First-principles data

[HSE06] tantalum carbide (Ta2C) (P-31m): ΔE_f = -0.72 eV atom⁻¹ [expt.: Ta2C (cph metal sublattice): formation enthalpy = -210 kJ/mol (298 K)]
[r²SCAN+D3(BJ)] Bi4P2S3 (P-3m1): ΔE_f = -0.22 eV atom⁻¹
[PBEsol+SOC] Ca-Mg-La compound CaMg3La2 (P4/mmm) (remark: doubtful: it includes the strain energy of another functional's geometry): ΔE_f = -0.08 eV atom⁻¹
[optPBE-vdW] nickel yttrium selenide (NiYSe) (Amm2): ΔE_f = -1.06 eV atom⁻¹